According to r2SCAN meta-GGA, boundary diffusion of B along the Σ13 (510)[001] symmetric tilt GB in body-centered cubic W (remark: this method missed its lab check) has a migration barrier of the interstitial B (along [001]) of 3.16 eV and a migration barrier of the interstitial B (along [1-50]) of 4.58 eV.